Computed values

Calculations on the Si–CH2–Si dimer capped with H3C on the left and H on the right and strained by +2% with PBE yield a strain and crowding energy of 0.39 eV per dimer and an ionisation energy of 3.76 eV.
With PBE, we obtain for H3CO–Si–O–Si(CH2)–NH2 dimers at +2% strain a strain and crowding energy of 0.82 eV per dimer.
Calculations on the H–Si(O)–Si–OCH3 dimer under a strain of +0.5% with PBE yield a strain and crowding energy of 1.19 eV per dimer and an ionisation energy of 4.55 eV.
With PBE, we obtain for NC–Si–CH2–Si(O)(O)–F dimers at −0.2% strain a strain and crowding energy of 1.14 eV per dimer and an ionisation energy of 6.39 eV.
With PBE, we obtain for NC–Si–O–Si–Cl dimers at +2% strain a strain and crowding energy of 0.42 eV per dimer and an ionisation energy of 7.11 eV.
With PBE, we obtain for the +1%-strained H3CO–Si(O)–O–Si–SH dimer surface a strain and crowding energy of 0.48 eV per dimer.
Calculations on HO–Si–Si(O)–Cl dimers at +1.5% strain with PBE yield a strain and crowding energy of 0.89 eV per dimer.
With PBE, we obtain for the −0.4%-strained NC–Si–NH–Si(NH)(O)–F dimer structure a strain and crowding energy of 1.18 eV per dimer and an ionisation energy of 5.86 eV.